According to Stillinger-Weber (force field), Cd₅Hg₂SeTe₆ (Imm2, no. 44) has a V/N of 32.9 Å³ per atom.
According to DFT-LDA, CuSnO₂ (P4/nmm, no. 129) (at the lattice parameters of CdSnO₂) has a DOS within ~0.2 eV of E_F of 0.491 states/eV per atom.
According to DFT (PBE), tetragonal WSi₂ (+2% uniaxial deformation along [001]) has a DOS within ~0.2 eV of E_F of 0.105 states/eV per atom.
At the GW (G₀W₀@PBE) level, B3 ZnO ((110) in-plane biaxial strain of -4.5%) shows a calculated bandgap energy of 1.68 eV. Measurements on unstrained ZnO (zinc blende, F-43m) find a band gap of 3.27 eV.
According to MACE-MPA-0 (machine-learned potential), InAlO₃ (R3m, no. 160) (remark: without LO-TO splitting) has a highest Γ-point phonon frequency of 620 cm^-1.
At the DFT-LDA level, HfSiO₄ (Fmmm, no. 69) ((100) in-plane biaxial strain of -1.2%) shows a direction-averaged hole mass m_h (harmonic mean) of 1.832 m_0.
According to DFT (PBEsol), YZnSn (Imma, no. 74) has a formation energy per atom of -0.48 eV atom⁻¹.
According to DFT (PBE), Sr2PbTiO6 (I4/m) (remark: doubtful: it includes the strain energy of another functional's geometry) has a ΔE relative to P4/mmm of -55.90 meV atom⁻¹.
At the DFT-LDA level, AgMg (Pm-3m) (remark: without LO-TO splitting) shows a highest Γ-point phonon frequency of 216 cm^-1.
At the DFT (PBEsol) level, Zn2HfSiO6 (P21/c) shows a calculated bandgap energy of 3.30 eV.
At the DFT (PBEsol) level, ZrTa₂TiSi₄ (Pmmm, no. 47) shows a DOS within ~0.2 eV of E_F of 0.491 states/eV per atom.
According to GFN1-xTB (tight binding), GeSi₇ (Amm2, no. 38) ((100) in-plane biaxial strain of -1%) (remark: doubtful: the gap is so narrow that the bands may be inverted) has a direction-averaged hole mass m_h (harmonic mean) of 0.310 m_0.